Simulation summary

According to HSE06, a (110) slab of Cs₂ThH₂S₄ (space group P-1) (thickness t = 6.5 Å) has a z$_{max}$ − z$_{min}$ of the slab's atomic positions of 7.114 Å and a shortest nearest-neighbor distance of 1.346 Å.

According to HSE06, the (110) surface of NaCaCoH6 (space group F-43m) (4.9 Å film) has a z$_{max}$ − z$_{min}$ of the slab's atomic positions of 4.348 Å and a shortest nearest-neighbor distance of 1.526 Å.

At the HSE06 level, the (111) surface of Li$_{2}$PtH$_{6}$ (lithium hexahydridoplatinate(IV)) (space group Fm$\bar{3}$m) (t$_{film}$ = 7.6 Å) shows a z$_{max}$ − z$_{min}$ of the slab's atomic positions of 5.822 Å and a shortest nearest-neighbor distance of 1.623 Å.

According to r2SCAN, a TaNbCrRu(110) slab (space group P4mm) (t$_{film}$ = 8.7 Å) (remark: doubtful: the cells may be in different spin or electronic states, so their differences needn't come from the stated change) has a z$_{max}$ − z$_{min}$ of the slab's atomic positions of 6.655 Å and a shortest nearest-neighbor distance of 2.505 Å.

According to r2SCAN, the (11$\bar{2}$0) surface of Li$_{2}$S (lithium sulfide) (space group P6$_{3}$/mmc) (t$_{film}$ = 3.9 Å) has a z$_{max}$ − z$_{min}$ of the slab's atomic positions of 1.769 Å.

At the HSE06 level, the (110) surface of SrAsH (space group P21/m) (12.6 Å film) shows a z$_{max}$ − z$_{min}$ of the slab's atomic positions of 11.94 Å and a shortest nearest-neighbor distance of 1.538 Å.

At the HSE06 level, a SrAc$_{2}$S$_{2}$H$_{4}$(100) slab (space group I4/mmm) (t$_{film}$ = 4.2 Å) shows a z$_{max}$ − z$_{min}$ of the slab's atomic positions of 4.349 Å and a shortest nearest-neighbor distance of 2.346 Å.

At the HSE06 level, a Na$_{5}$H$_{4}$F(110) slab (space group C2/m) (t$_{film}$ = 9.5 Å) shows a z$_{max}$ − z$_{min}$ of the slab's atomic positions of 8.818 Å and a shortest nearest-neighbor distance of 2.068 Å.

At the r2SCAN level, a fluorite-type titanium hydride(111) slab (t$_{film}$ = 7.6 Å) shows a z$_{max}$ − z$_{min}$ of the slab's atomic positions of 6.865 Å and a shortest nearest-neighbor distance of 1.905 Å.

At the HSE06 level, a BaHAt(100) slab (space group P4/nmm) (t$_{film}$ = 7.1 Å) shows a z$_{max}$ − z$_{min}$ of the slab's atomic positions of 5.310 Å and a shortest nearest-neighbor distance of 2.494 Å.

At the HSE06 level, the (100) surface of KHS (potassium hydrosulfide) (space group Cmcm) (t$_{film}$ = 7.0 Å) shows a z$_{max}$ − z$_{min}$ of the slab's atomic positions of 6.481 Å and a shortest nearest-neighbor distance of 1.336 Å.

At the HSE06 level, the (110) surface of YTaO$_{4}$ (yttrium tantalate) (space group Pmn2$_{1}$) (t$_{film}$ = 9.7 Å) shows a z$_{max}$ − z$_{min}$ of the slab's atomic positions of 9.388 Å.

At the HSE06 level, a Cs$_{2}$PtH$_{4}$(100) slab (space group P4$_{2}$/mnm) (t$_{film}$ = 15.2 Å) shows a z$_{max}$ − z$_{min}$ of the slab's atomic positions of 14.44 Å and a shortest nearest-neighbor distance of 1.639 Å.

According to r2SCAN, a HgC$_{4}$N$_{2}$H$_{4}$Br$_{2}$(100) slab (space group C2/m) (t$_{film}$ = 17.9 Å) has a z$_{max}$ − z$_{min}$ of the slab's atomic positions of 16.58 Å and a shortest nearest-neighbor distance of 1.083 Å.

According to HSE06, a CsH$_{2}$N(010) slab (space group P2$_{1}$/m) (t$_{film}$ = 10.4 Å) has a z$_{max}$ − z$_{min}$ of the slab's atomic positions of 10.39 Å and a shortest nearest-neighbor distance of 1.022 Å.

According to HSE06, a Cs$_{2}$NaScH$_{6}$(110) slab (space group Fm$\bar{3}$m) (t$_{film}$ = 6.3 Å) has a z$_{max}$ − z$_{min}$ of the slab's atomic positions of 5.304 Å and a shortest nearest-neighbor distance of 1.929 Å.